First-principles data

With r2SCAN, we obtain for Sc₂Ni₂In (space group P4/mbm, tetragonal) a plasma energy of 3.4 eV, a root mean square Fermi speed of 0.41 ×10⁶ m/s, a states of both spins at Fermi level of 0.46 per eV per atom, an electron phonon coupling lambda of 0.28, a transport electron phonon coupling of 0.31 and a phonon energy below which half of the transport coupling lies of 15 meV. Calculations on Ca₃Pd₇Zn₂ (space group R3̄m, rhombohedral) with r2SCAN yield a plasma energy of 3.4 eV, a root mean square Fermi speed of 0.50 ×10⁶ m/s, a states of both spins at Fermi level of 0.33 per eV per atom, an electron phonon coupling lambda of 0.17, a transport electron phonon coupling of 0.17 and a phonon energy below which half of the transport coupling lies of 12 meV. Calculations on Th3P4-type La₃S₄ with r2SCAN yield a plasma energy of 2.1 eV, a root mean square Fermi speed of 0.19 ×10⁶ m/s, a states of both spins at Fermi level of 1.14 per eV per atom, an electron phonon coupling lambda of 1.61, a transport electron phonon coupling of 1.54 and a phonon energy below which half of the transport coupling lies of 11 meV. Calculations on TbCd₃ (space group P6₃/mmc, hexagonal) with r2SCAN yield a plasma energy of 4.3 eV, a root mean square Fermi speed of 0.59 ×10⁶ m/s, a states of both spins at Fermi level of 0.47 per eV per atom, an electron phonon coupling lambda of 0.42, a transport electron phonon coupling of 0.44 and a phonon energy below which half of the transport coupling lies of 9.2 meV.